LAK on r²SCAN geometries predicts that a Zn atom (bonded to 3 O and 1 H; to 4 O without the defect; 1.78 Å from the defect) at an O vacancy holding two H (charge 0; as two H on metals; the missing O was bonded to 1 In, 1 Ga and 2 Zn; nearest metals Ga at 1.8 Å, Zn at 2.0 Å, In at 2.2 Å, Zn at 2.3 Å and In at 3.6 Å) in melt-quenched amorphous InGaZnO4 (quench rate 270 K/ps) (remark: such values missed their lab check; a learned potential made the glass) has a quadrupole coupling C_Q of ⁶⁷Zn of 20.5 MHz.